Neutral V_Sn (next to 1 Ge and 3 Sn) in ordered Sn0.5Ge0.25Si0.25 [P3m1, No. 156] (32-atom host supercell, chemical potentials taken from the elemental phases) was studied in r²SCAN, where its formation energy equals 1.11 eV.
Neutral V_Pt in RhPt [R-3m, No. 166] (32-atom simulation cell, Pt-rich chemical potentials) was studied in optB88-vdW (remark: doubtful: it includes the strain energy of another functional's geometry), where its formation energy equals 0.73 eV.